Na$_2$MnCoH$_6$ (Fm-3m) was studied in r2SCAN meta-GGA, where its calculated bandgap equals 0.00 eV.
ZnS$_2$ (zinc disulfide) (P6$_3$/mmc) was studied in HSE06 hybrid DFT, where its calculated bandgap equals 1.05 eV. Experimentally, ZnS2 (Pa-3) has a band gap of 2.7 eV.
Within r2SCAN meta-GGA, Li$_2$VMo$_3$N$_6$ (P6$_3$/mcm) is found to have a calculated bandgap of 0.00 eV.
Within r2SCAN meta-GGA, B$_5$O$_3$N$_3$ (Pmmn) is found to have a calculated bandgap of 5.44 eV.
ordered Hg$_{0.5}$Zn$_{0.5}$S (I-42d) was studied in HSE06 hybrid DFT, where its calculated bandgap equals 1.66 eV.
Within r2SCAN meta-GGA, AlSnF7 (Cmcm) is found to have a calculated bandgap of 3.58 eV.
Ni3MoO6 (R3) was studied in HSE06 hybrid DFT, where its calculated bandgap equals 2.62 eV.
Ra$_2$BaWO$_6$ (Fm-3m) was studied in HSE06 hybrid DFT, where its calculated bandgap equals 4.08 eV.
Within r2SCAN meta-GGA, Ga$_5$Ge$_2$ (Aem2) (NM calculation) is found to have a calculated bandgap of 0.53 eV.
Within r2SCAN+U, CoMn$_2$O$_5$ (Cc) is found to have a calculated bandgap of 1.56 eV.
Within r2SCAN meta-GGA, MoBe$_4$C$_3$ (P6$_3$/mmc) is found to have a calculated bandgap of 0.51 eV.
Within r2SCAN+rVV10, Cu$_3$AlAs$_2$ (P31m) is found to have a calculated bandgap of 0.00 eV.